Task: estimate the GGA-PBE result for Zn substituting for Ni in PdNi2 in I4/mmm (1 in 18).
Answer: substitution energy -0.78 eV

Q: What does PET-OMat-S (machine-learned potential) give for a C atom occupying a B lattice site (site 2 of 2) in B4NbSc in Pmmm (substitution level 1/16)?
A: The substitution energy is 1.31 eV.